The (100) surface of tetragonal Ag2Pd5Zr (space group I4/mmm) (6.0 Å thick layer) was studied in hybrid DFT (HSE06), where its computed band-gap energy equals 0.00 eV.
In2Se (space group P21/m) was studied in HSEsol, where its computed band-gap energy equals 0.00 eV.
Within hybrid DFT (HSE06), the (11-20) surface of rhombohedral FeIr2Pd (space group R3m) (5.4 Å thick layer) is found to have a computed band-gap energy of 0.00 eV.
The (10-10) surface of hexagonal GaMg2 (space group P-62m) (18.7 Å thick layer) was studied in PBEsol+D3(BJ), where its computed band-gap energy equals 0.00 eV.
Within DFT-PBEsol, the (100) surface of tetragonal BiBrSr4Te2 (space group I4/mmm) (13.2 Å thick layer) is found to have a computed band-gap energy of 0.98 eV.
The (100) surface of tetragonal Au3Ni4 (space group I4/mmm) (4.1 Å thick layer) was studied in BEEF-vdW, where its computed band-gap energy equals 0.00 eV.
orthorhombic OSY (space group Cmce) was studied in HISS+SOC, where its computed band-gap energy equals 2.69 eV.
orthorhombic AsBa2MgSb (space group Cmc21) was studied in HISS+SOC, where its computed band-gap energy equals 1.49 eV.
The (110) surface of TiRuPtAl (space group P4mm) (6.6 Å film) was studied in hybrid DFT (HSE06), where its computed band-gap energy equals 0.00 eV.
Within hybrid DFT (HSE06), a film, in (100) orientation, of AgHfNb (ca. 8 Å thick) is found to have a computed band-gap energy of 0.00 eV.
The (11-20) surface of trigonal ordered Al0.5Ga0.5N (space group P3m1) (4.7 Å thick layer) was studied in rSCAN, where its computed band-gap energy equals 1.93 eV.
The (0001) surface of rhombohedral Al4Rh3 (space group R-3m) (13.4 Å thick layer) was studied in hybrid DFT (HSE06), where its computed band-gap energy equals 0.00 eV.
A 2D form of trigonal Al2Mg2Se3Te2 (space group P-3m1) (2L) was studied in HISS, where its computed band-gap energy equals 3.00 eV.
Within optPBE-vdW, the (100) surface of monoclinic Co7Ga3 (space group C2/m) (11.3 Å thick layer) is found to have a computed band-gap energy of 0.00 eV.
Within hybrid DFT (HSE06), the (010) surface of monoclinic Al2GaPSb2 (space group Cm) (10.5 Å thick layer) is found to have a computed band-gap energy of 1.25 eV.
Within HSEsol, tetragonal C3Hf3N2Nb2 (space group I4/mmm) is found to have a computed band-gap energy of 0.00 eV.